DFT results

Calculations on AlEt3 adsorbed on bare NiAl(110) (undissociated, 1.08 molecules/nm²) with rev-vdW-DF2 yield a closest bonding distance of adsorbate Al to surface Ni of 2.67 Å.